Calculated properties

wurtzite Al0.67Sc0.33N alloyed with Gd at 12.5% of the cation sites, relaxed lattice parameters and positions (zero stress), one Al26Sc16Gd6N48 SQS, no configurational averaging by r2SCAN+rVV10 -> mean q_B(Al) 2.49 e, mean q_B(Sc) 1.88 e, mean q_B(Gd) 1.86 e, mean q_B(N) -2.21 e
layered hexagonal Al0.75Sc0.25N co-doped with 8.33 cat% Zn and 8.33 cat% Si, held flat, relaxed lattice parameters and positions (zero stress), one Al28Sc12Si4Zn4N48 SQS, no configurational averaging by r2SCAN+rVV10 -> mean q_B(Al) 2.51 e, mean q_B(Si) 3.13 e, mean q_B(Sc) 1.88 e, mean q_B(Zn) 1.13 e, mean q_B(N) -2.29 e
Al–Sc co-doped polar o-phase Hf0.5Zr0.5O2 (Pca2_1) with Al on 6.25% and Sc on 6.25% of cation sites, compensated by vacancies on 3.12% of O sites, relaxed lattice parameters and positions (zero stress), one Hf14Zr14Al2Sc2O62 SQS, no configurational averaging by r2SCAN+rVV10 (remark: a more distorted form of the stress-free polar phase is lower) -> mean q_B(Al) 2.59 e, mean q_B(Hf) 2.72 e, mean q_B(Zr) 2.68 e, mean q_B(Sc) 2.11 e, mean q_B(O) -1.37 e
wurtzite Al0.67Sc0.33N alloyed with Ga at 8.33% of the cation sites, film orientation (0001), +1% biaxial strain, Al28Sc16Ga4N48 simulation cell, one quasi-random structure by r2SCAN+rVV10 -> mean q_B(Al) 2.49 e, mean q_B(Sc) 1.89 e, mean q_B(Ga) 1.63 e, mean q_B(N) -2.22 e
wurtzite-structure AlN containing 8.33 at.% calcium and 8.33 at.% zirconium relative to total cations, film orientation (0001), -1% biaxial strain, Al40Ca4Zr4N48 simulation cell, one quasi-random structure by r2SCAN+rVV10 -> mean q_B(Al) 2.49 e, mean q_B(Ca) 1.43 e, mean q_B(Zr) 2.29 e, mean q_B(N) -2.39 e
B3-type Al0.75Sc0.25N with Gd at 12.5% cation-site occupancy, relaxed lattice parameters and positions (zero stress), one Al30Sc12Gd6N48 SQS, no configurational averaging by r2SCAN+rVV10 -> mean q_B(Al) 2.48 e, mean q_B(Sc) 1.86 e, mean q_B(Gd) 1.84 e, mean q_B(N) -2.24 e
layered hexagonal AlN doped with 8.33 cat% Sc, held flat, in-plane lattice fixed to that of wurtzite (0001) at +3% biaxial strain, one Al44Sc4N48 special quasirandom structure by r2SCAN+rVV10 -> mean q_B(Al) 2.53 e, mean q_B(Sc) 1.86 e, mean q_B(N) -2.47 e
layered hexagonal AlN co-doped with 4.17 cat% Zn and 2.08 cat% Ta, held flat, relaxed lattice parameters and positions (zero stress), one Al45Zn2TaN48 SQS, no configurational averaging by r2SCAN+rVV10 -> mean q_B(Al) 2.53 e, mean q_B(Zn) 1.16 e, mean q_B(Ta) 2.57 e, mean q_B(N) -2.47 e
layered hexagonal AlN doped with 41.7 cat% Gd, held flat, relaxed lattice parameters and positions (zero stress), one Al28Gd20N48 SQS, no configurational averaging by r2SCAN+rVV10 -> mean q_B(Al) 2.47 e, mean q_B(Gd) 1.87 e, mean q_B(N) -2.22 e
wurtzite AlN alloyed with Sc at 41.7% of the cation sites, film orientation (0001), -1% biaxial strain, Al28Sc20N48 simulation cell, one quasi-random structure by r2SCAN+rVV10 -> mean q_B(Al) 2.49 e, mean q_B(Sc) 1.88 e, mean q_B(N) -2.23 e
Pbcn-phase HfO2 with Al and Nb substituting 6.25% and 6.25% of the cations, respectively, relaxed lattice parameters and positions (zero stress), one Hf28Al2Nb2O64 SQS, no configurational averaging by r2SCAN+rVV10 -> mean q_B(Al) 2.60 e, mean q_B(Hf) 2.74 e, mean q_B(Nb) 2.90 e, mean q_B(O) -1.37 e
Al-doped antipolar orthorhombic Pbca HfO2 with 6.25% Al on the cation sites and 1.56% charge-compensating O vacancies on the O sites, epitaxial constraint: polar phase (111), biaxial strain +1%, orientation of lowest energy for this phase, 1 SQS, Hf30Al2O63 by r2SCAN+rVV10 -> mean q_B(Al) 2.60 e, mean q_B(Hf) 2.73 e, mean q_B(O) -1.38 e